Computed values

compound & symmetry & case & measured & functional & remark & result \\
\hline
MnTa$_3$ & Pm$\bar{3}$n & Ta$_{\mathrm{Mn}}^{0}$ defect, Mn-rich case, periodic cell with 32 atoms & - & r²SCAN-L & doubtful: it includes the strain energy of another functional's geometry & E$_{form}$ 0.68 eV \\
H4NI & P4/nmm & - & a = 4.315 Å (tetragonal CsCl type, below -42 C); H4NI (cubic, Fm-3m): density = 2.514 g/cm³ (298 K) & HSE06+D3 & - & a 6.124 Å; length of lattice vector c 4.415 Å; crystal density 2.907 g/cm³; ⟨d$_{NN}$⟩ 1.293 Å; mean interlayer spacing ⟨d⟩ 4.415 Å \\
2H-WSe$_2$ & P6$_3$/mmc & Si$_{\mathrm{W}}$ defect, 1/8 substitution & undoped WSe2 (P63/mmc): band gap = 1.16 eV (single crystal, indirect, photocurrent spectroscopy) & rVV10 & - & computed largest gap near E$_F$ 0.419 eV; computed electronic gap between occupied and empty levels 0.000 eV \\
In$_3$PdCa$_3$Ge$_2$(10$\bar{1}$0) & P$\bar{6}$2m & 6.3 Å thin film & - & GAM & - & density of states within about 0.2 eV of the Fermi energy 0.918 states/eV per atom \\
SrMgZn & P-6m2 & - & - & r2SCAN & - & θ$_D$^el 209.6 K \\
benitoite-type BaSi$_4$O$_9$ & - & Sb$_{\mathrm{Si}}$ defect (6-fold site), 1/8 substitution & - & PBEsol & - & total magnetic moment per cell 0.998 μB; highest spin magnetic moment among all atomic sites 0.300 μB \\
PtPd$_3$Ti$_4$ & Fmm2 & - & - & r2SCAN & - & mean bond length at the Pd site for 12-fold coordination 2.796 Å \\
RuCoAl & Cmcm & (001) surface, 8.5 Å film & - & PBEsol & - & ⟨d$_{NN}$⟩ 2.418 Å; extent of the slab's atomic coordinates along the surface normal 6.833 Å; shortest interatomic distance d$_{min}$ 2.319 Å \\
Al$_3$Cu$_2$La$_3$ & P2$_1$/m & - & - & HSE06 & - & density of states within about 0.4 eV of the Fermi energy 0.587 states/eV per atom \\
AlIrNbLi & F$\bar{4}$3m & Ir$_{\mathrm{Al}}^{0}$ defect, 32-site supercell & - & HSE06 & - & computed electronic gap between occupied and empty levels 0.000 eV; total magnetic moment per cell 2 μB; highest spin magnetic moment among all atomic sites 1.140 μB \\
CuCaF$_6$ & R$\bar{3}$ & V$_{\mathrm{Cu}}^{0}$ defect, 32-site supercell & - & HISS & - & total magnetic moment per cell 1 μB; highest spin magnetic moment among all atomic sites 0.661 μB \\
Zr5Sb3 & P63/mcm & neutral Sb-on-Zr antisite (8-fold site), 48-atom cell, Sb-rich & - & PBEsol & - & E$_{form}$ 1.18 eV \\
Pd$_2$PtHf & I4/mmm & - & - & rev-vdW-DF2 & - & density of states within about 0.2 eV of the Fermi energy 0.419 states/eV per atom; mean Fermi velocity ⟨v$_F$⟩ 4.397 10⁵ m/s \\
Pb$_3$S$_2$Se & Cm & - & - & DD-r²SCANH & - & computed largest gap near E$_F$ 1.145 eV; computed electronic gap between occupied and empty levels 1.145 eV \\
MgSnSb2 & I-42d & - & - & r2SCAN & - & ΔE$_f$ -0.22 eV/atom \\
WMo2VSe8 & Pmm2 & - & - & r²SCAN+rVV10 & - & density of states within about 0.4 eV of the Fermi energy 0.345 states/eV per atom \\
ZnMgTe$_2$(110) & I$\bar{4}$2d & 11.1 Å thin film & - & PBEsol & - & ionization potential (IP) 5.49 eV \\
Y6MoO12 & R-3 & Se substituting for O (next to 4 Y), 1 in 36 & - & r²SCAN+D3(BJ)-ATM & doubtful: it includes the strain energy of another functional's geometry & energy of substitution 5.97 eV \\
W$_2$Nb$_2$Ge$_3$Si$_5$ & Pmm2 & As$_{\mathrm{Ge}}$ defect (site 2 of 3), 1/6 substitution & - & rSCAN & doubtful: it includes the strain energy of another functional's geometry & energy of substitution -0.22 eV \\
HgCdS$_2$(11$\bar{2}$0) & R3m & 4.1 Å thin film & - & r2SCAN & - & E$_{vac}$ − E$_{CBM}$ 4.03 eV \\
CaGa2O4 & Fd-3m & neutral Ca vacancy, 28-atom cell & - & HSE06 & - & computed largest gap near E$_F$ 1.940 eV; computed electronic gap between occupied and empty levels 1.610 eV; total magnetic moment per cell 2 μB; highest spin magnetic moment among all atomic sites 0.492 μB \\
Ni$_3$Pt$_2$(110) & I4/mmm & 3.8 Å thin film & - & r2SCAN & - & E$_{vac}$ − E$_F$ 5.31 eV \\
MoNb$_2$Ti(110) & Fm$\bar{3}$m & 9.1 Å thin film & - & HISS & doubtful: it includes the strain energy of another functional's geometry & surface energy per unit area 2.39 J m⁻² \\
Pd$_4$LaGe$_2$ & P4$_2$/mnm & Al$_{\mathrm{Ge}}$ defect, 1/8 substitution & - & r2SCAN & - & energy of substitution -0.20 eV \\
NiPtCo$_4$Fe$_6$ & P4mm & - & - & HSE06 & doubtful: it includes the strain energy of another functional's geometry & ΔE$_f$ -0.40 eV/atom \\
orthorhombic SnPd$_2$ & - & - & - & HSE06 & - & density of states within about 0.4 eV of the Fermi energy 0.263 states/eV per atom \\
Ga$_2$Cd$_3$ZnN$_2$O$_4$ & P1 & - & - & r2SCAN & - & ΔE$_f$ -1.09 eV/atom \\
beta-Y2Si2O7 & C2/m & W substituting for Y, 1 in 6 & - & HSE06 & - & a 6.819 Å; cell length b 8.906 Å; length of lattice vector c 4.710 Å; ⟨d⟩ from the doped site to its 6 NNs 2.142 Å; change in average atomic volume -2.134 % \\
PtIr$_2$Ti$_3$(110) & P4/mmm & 8.1 Å thin film & - & r2SCAN & - & ⟨d$_{NN}$⟩ 2.600 Å; extent of the slab's atomic coordinates along the surface normal 6.856 Å; shortest interatomic distance d$_{min}$ 2.537 Å \\
La2NiZnO6 & R-3 & (11-20) surface, 11.0 Å film & - & LDA & - & ionization potential (IP) 6.37 eV \\
HfTi5N4O6 & Cm & - & - & HISS & - & computed largest gap near E$_F$ 3.461 eV; computed electronic gap between occupied and empty levels 3.461 eV \\
AgYS$_2$ & - & slab model of the (001) surface, film thickness ~12 Å, plane indexed on the ordered lattice, Se replacing the outermost S atoms & - & HSE06 & - & ionization potential (IP) 6.19 eV \\